Computed values

compound & space group & case & functional & remark & result \\
\hline
WCl6 adsorbed on the bare (0001) facet of Co & - & coverage 1.19 per nm², intact & r²SCAN+rVV10 & partly dissociated, with a bond stretched by over 18%; at best metastable, as a reacted form is lower in r2SCAN+rVV10 & shortest bond from adsorbate Cl to surface Co 2.31 Å; maximum change in W–Cl bond length upon adsorption 0.509 Å \\
Al3Sc (scandium trialuminide) & Pm-3m & APB on (001), with a shift of 1/2[110] & DFT (r2SCAN) & this method missed its lab check & planar fault energy 372 mJ/m² \\
amorphous InGaO_x (In/Ga = 3/1) & - & O atom (neighbours In at 2.04 Å (which has 4 O), In at 2.06 Å (5 O), In at 2.09 Å (5 O); 2.54 Å from the defect) at an O vacancy (charge 0; the missing O was bonded to 2 In and 1 Ga; nearest metals Ga at 1.6 Å, In at 2.2 Å, In at 2.6 Å, Ga at 3.0 Å and In at 3.6 Å) & r²SCAN with half a core hole & such values missed their lab check; a learned potential made the glass & shift in the O K-edge absorption threshold with respect to the same atom without the defect -0.43 eV; O K-edge absorption centroid shift relative to the same atom without the defect 0.10 eV \\
amorphous In-Ga-Zn oxide (In:Ga:Zn = 2:2:1) & - & O atom (bonded to 2 In and 1 Ga at 1.89 to 2.09 Å), defect-free, quenched sample 6 & DFT (r2SCAN) & such values missed their lab check; a learned potential made the glass & C_Q (e²qQ/h) of ¹⁷O 4.73 MHz; η_Q 0.29 \\
Ru(0001) whose terrace holds 4.0 Cl atoms per nm² & - & etch step *RuCl + *Cl → RuCl2(g) (the Ru is an adatom, and takes Cl from the terrace), 1.01 nm² cell & r²SCAN+rVV10 & not checked against measurements; the product is barely a minimum & energy of reaction to the adsorbed products, desorption energy not included 0.50 eV \\
the reaction CHNH* → CNH* + H* on Ni/Si-terminated NiSi(111) & - & - & harmonic transition-state theory on r²SCAN+rVV10//rev-vdW-DF2 & the same calculation in rev-vdW-DF2 missed its lab check on barriers & lg(k_fwd/s⁻¹) at 200 °C -1.9; lg(k_fwd/s⁻¹) at 300 °C 0.8; lg(k_fwd/s⁻¹) at 400 °C 2.7; 300 °C reverse rate constant per site at unit coverages, log10(k/s⁻¹) 2.3 \\
aqueous cleavage of the Si-O bond of Si(OSiH3)(OH)2-OSiH3 (a cluster model of SiO2) by water (helped by acetic acid) & - & 3 further explicit waters, etchant at 1 mol/L, associative path & B3LYP-D4/C-PCM & this method missed its lab check & free energy rise between the two structures that determine the ωB97M-V barrier (25 °C) 81.6 kJ mol⁻¹ \\
180° domain wall on (010) in polar orthorhombic (Pca21) HfO2 & - & with the tetragonal pattern reversed and the polar layers in register, which is locally Pbca, at -2% biaxial strain across the polar axis & r²SCAN+rVV10 & not checked against measurements & E_DW -78.9 mJ/m²; wall-migration barrier for the entire wall advancing one step, each O staying in its own cation tetrahedron 520.8 mJ/m²; E_crit for rigid DW motion (0 K, O remaining in its cation tetrahedron) 31 MV/cm; polarization change across the domain wall, O staying in its cation tetrahedron 120.4 μC/cm2; domain-wall expansion (wall-normal) -4 pm \\
silicon-rich amorphous SiN:H containing 13 at.% hydrogen (modeled as Si52N56H16) & - & reaction Si-N + NH3 → Si-NH2 + H-N of one molecule with one Si-N bond, mean over 3 typical bonds & r²SCAN on r²SCAN+rVV10 geometries & barely checked against measurements; the glass is a bond-switching model; probably about 0.2 eV too low, to judge by coupled cluster on molecules; many such bonds gave no path; at some sites the attacked bond doesn't fully break; at some sites a higher saddle may lie on the way; at some sites it includes the molecule's move from another atom, where it may react more easily & activation energy E_a from the lowest-energy pre-reaction state at the bond 2.71 eV \\
AlB2-type magnesium diboride & - & r2SCAN structure & hybrid DFT (HSE06) & - & average Fermi velocity 10.3 ×10⁵ m/s \\
anatase TiO2 & I41/amd & B on O's site & DFT (r2SCAN) & - & Bader charge of the B atom in charge state +5 2.43 e \\
V_O near the a-Al2O3/a-InGaZnO4 interface & - & 3.9 Å into the amorphous InGaZnO4 from interface 2, at a site bonded to 3 Ga + 1 Zn & DFT (r2SCAN) & one site in one model; shallow levels aren't counted; a lower structure may be missing & stable charge state across the a-InGaZnO4 band gap 2 e \\